compound  case  functional  remark  silicon 2p3/2 electron binding energy below the Fermi level after calibration against a single experimental peak [eV]
adsorbate-free Cu (111) facet  Si atom (bonded to 2 H, and to 3 Cu of the surface) of intact adsorbed Si3H8, surface coverage 1.14 nm⁻²  PBEsol ΔSCF on r²SCAN+rVV10 geometries  its lab check passed, but had no case like this; partly dissociated, with a bond stretched by over 18%  99.80